We ran DFT (r2SCAN) on grain-boundary Si in fcc Al (Σ13 symmetric tilt, plane (510), axis [001]) (occupying Al lattice sites, 0.82 solutes per nm²) and found that its closest Si-Al approach is 2.62 Å and its expansion normal to the boundary relative to the clean boundary is -0.04 Å.